Calculated properties

Task: estimate the r2SCAN+rVV10 result for hexagonal AgCuFe2O4 (P-6m2).
Answer: maximum site-projected spin moment 4.053 Bohr magnetons

Task: estimate the TM result for monoclinic Na4FeO3 (Cc).
Answer: maximum site-projected spin moment 3.335 Bohr magnetons

Task: estimate the rev-vdW-DF2+SOC result for Mn2CoO6 (P-31m).
Answer: maximum site-projected spin moment 2.639 Bohr magnetons and maximum on-site orbital magnetic moment (absolute value) 0.019 Bohr magnetons

Task: estimate the HSE12s result for hexagonal CoPd (P-6m2).
Answer: maximum site-projected spin moment 2.460 Bohr magnetons
Measurements on CoPd (phase not stated) find an ordered moment of 1.97 μB (for Co, neutron diffraction).

Task: estimate the DFT-HSE06 result for monoclinic NbVW2O10 (C2).
Answer: maximum site-projected spin moment 1.479 Bohr magnetons

Task: estimate the PBEsol+U result for LiUO3 (R3c).
Answer: maximum site-projected spin moment 0.874 Bohr magnetons

Q: What does DFT (LDA) give for rhombohedral ScCrS3 (R-3)?
A: The maximum site-projected spin moment is 2.813 Bohr magnetons.

Task: estimate the DD-RSH-CAM result for a neutral H_{i} center in monoclinic BaZrSiO5 (C2/c) (32-atom simulation cell) (remark: doubtful: differences from other cells or methods may come from unequal k-meshes, smearings or other settings).
Answer: maximum site-projected spin moment 0.557 Bohr magnetons

Task: estimate the DFT-PBEsol result for triclinic V2AgO6(100) (P-1) (10.4 Å thick film).
Answer: maximum site-projected spin moment 0.393 Bohr magnetons

Task: estimate the r2SCAN-L result for BaSrCuSi2O7 (P21).
Answer: maximum site-projected spin moment 0.658 Bohr magnetons

Task: estimate the HSE12 result for a (100) slab of Sr2NiO3Cl (thickness ~8 Å, V replacing the outermost Ni atoms).
Answer: maximum site-projected spin moment 1.691 Bohr magnetons

Q: What does SCAN+rVV10 give for H2MnAsO5 (C2/c) (remark: not the ground state)?
A: The maximum site-projected spin moment is 3.685 Bohr magnetons.

Q: What does DFT-PBEsol give for rhombohedral RhFeNi2O6 (R3)?
A: The maximum site-projected spin moment is 1.352 Bohr magnetons.

Q: What does N12 give for ZnV2O4 (R3m)?
A: The maximum site-projected spin moment is 1.834 Bohr magnetons.
As measured, ZnV2O4 (phase not stated) has an ordered moment of 0.8 μB (for V, 4.2 K).

Q: What does DFT-r2SCAN give for cubic HoOH(110) (F-43m) (3.7 Å thick film)?
A: The maximum site-projected spin moment is 3.907 Bohr magnetons.

Task: estimate the DFT-r2SCAN result for orthorhombic V2TiO5(010) (Cmcm) (9.6 Å thick film).
Answer: maximum site-projected spin moment 1.598 Bohr magnetons

Task: estimate the DFT (LDA) result for monoclinic NiV2O6 (C2/c).
Answer: maximum site-projected spin moment 1.515 Bohr magnetons

Task: estimate the DFT-HSE06 result for cubic Cs2TlRuF6 (Fm-3m).
Answer: maximum site-projected spin moment 0.879 Bohr magnetons

Task: estimate the WC result for cubic Rb2RuI6(111) (Fm-3m) (12.7 Å thick film).
Answer: maximum site-projected spin moment 1.382 Bohr magnetons

Q: What does PBEsol+D3 give for a Ba_{La} center in orthorhombic SrLa2O4 (Cmcm) (25% Ba-doped) (remark: doubtful: the cells may differ in a second way, such as a distortion that only some of them made, so their differences needn't come from the stated change)?
A: The maximum site-projected spin moment is 0.448 Bohr magnetons.

Q: What does r2SCAN+rVV10 give for trigonal BaCo2F6(11-20) (P-31m) (8.0 Å thick film)?
A: The maximum site-projected spin moment is 2.693 Bohr magnetons.

Task: estimate the HSE12s result for monoclinic Mn2Sn3O8(100) (C2/m) (10.0 Å thick film).
Answer: maximum site-projected spin moment 4.407 Bohr magnetons

Task: estimate the DFT-HSE06 result for a (010) film of Cr2O3 (about 8 Å thick, with V for the outermost Cr).
Answer: maximum site-projected spin moment 2.893 Bohr magnetons

Q: What does DFT-r2SCAN give for triclinic Cs6Li6Fe6AsS11 (P1)?
A: The maximum site-projected spin moment is 3.396 Bohr magnetons.

Task: estimate the DFT-r2SCAN result for monoclinic CsCaMnCl6(100) (C2) (13.8 Å thick film).
Answer: maximum site-projected spin moment 3.761 Bohr magnetons

Q: What does DFT-HSE06 give for monoclinic La2CoPtO6(010) (P21/c) (5.8 Å thick film)?
A: The maximum site-projected spin moment is 2.910 Bohr magnetons.

Task: estimate the DFT-r2SCAN result for a neutral V_{Al} center (site 2 of 2) in monoclinic Ga6Al2NP7 (Cm) (48-atom simulation cell).
Answer: maximum site-projected spin moment 0.401 Bohr magnetons

Task: estimate the B3PW91 result for MgCu2-type PuAl2.
Answer: maximum site-projected spin moment 5.350 Bohr magnetons

Q: What does BEEF-vdW give for tetragonal Pu4SO3F4 (I-42m)?
A: The maximum site-projected spin moment is 5.016 Bohr magnetons.

Task: estimate the r2SCAN+D3(BJ)-ATM result for orthorhombic CuTa2O6(100) (Imm2) (5.7 Å thick film).
Answer: maximum site-projected spin moment 0.644 Bohr magnetons

Q: What does HISS give for VOF (Pnma)?
A: The maximum site-projected spin moment is 1.705 Bohr magnetons.

Q: What does r2SCAN+rVV10 give for triclinic MgMn2P2O8F2 (P1)?
A: The maximum site-projected spin moment is 3.747 Bohr magnetons.